Simulation summary

crystal & method & remark & segregation energy relative to the most stable site in bulk Al (negative = favourable) [eV] \\
\hline
intergranular diffusion of Cu along the Σ5 (210)[001] symmetrical tilt boundary in fcc Al & RPBE & the same calculation in r2SCAN missed its lab check & -0.47 \\